formula & system & theory & mean Born effective charge of Hf [e] & mean Born effective charge of Zr [e] & mean Born effective charge of O [e] \\
\hline
tetragonal (P42/nmc) Hf0.5Zr0.5O2 & clamped to the polar phase's (101) plane at -3% biaxial strain, in its own lowest orientation, one quasi-random Hf16Zr16O64 cell & r²SCAN+rVV10 & 5.30 & 5.39 & -2.67 \\